crystal	functional	remark	result
C–Si bond scission of adsorbed SiC to C* and Si* on Ru(0001)	optB88-vdW//rev-vdW-DF2	the same calculation in rev-vdW-DF2 missed its lab check	reaction barrier measured from the adsorbed reactant 0.35 eV
the reaction HCHO* → CH2* + O* on Co(0001)	rev-vdW-DF2	this method missed its lab check	reaction barrier measured from the adsorbed reactant 0.66 eV; E_TS − E(gas-phase reactant) -0.45 eV